Simulation summary

Formula & Space group & Method & Result \\
\hline
orthorhombic Y3Co2Ge3 & Cmcm & r2SCAN meta-GGA & net magnetic moment μ 0.00 Bohr magnetons per atom \\
orthorhombic LiCdF3 & Pnma & HSE06 hybrid DFT & calculated minimum direct band gap 5.48 eV \\
monoclinic Cs2TlF5 & C2/m & G0W0 with spin-orbit coupling & calculated band gap E_g 6.40 eV \\
rhombohedral TlNiCl3 & R-3m & r2SCAN+rVV10 & formation energy from the elements -1.17 eV atom⁻¹ \\